Computed values

Formula & Case & Functional & Result \\
\hline
solid Si4O4Cl8 (SMILES Cl[Si]1(Cl)O[Si](Cl)(Cl)O[Si](Cl)(Cl)O[Si](Cl)(Cl)O1) & crystalline molecular solid, P$\bar{1}$ symmetry, primitive-cell Z = 1 & rev-vdW-DF2 & mean Si-Cl bond length 2.030 Å; mean Si-O bond length 1.623 Å; shortest intermolecular Cl-Si contact 3.91 Å; shortest intermolecular Cl-Cl contact 3.55 Å; shortest intermolecular Cl-O contact 3.53 Å \\
solid C8H22Cl2N2Si3 (SMILES C[Si](C)(C)N1CCN([Si](C)(C)C)[Si]1(Cl)Cl) & molecular crystal, space group Pbcn, 4 formula units per primitive cell & rev-vdW-DF2 & mean Si-Cl bond length 2.082 Å; mean Si-N bond length 1.730 Å; mean Si-C bond length 1.877 Å; shortest intermolecular Cl-H contact 2.88 Å; shortest intermolecular Si-H contact 3.26 Å; shortest intermolecular H-H contact 2.28 Å \\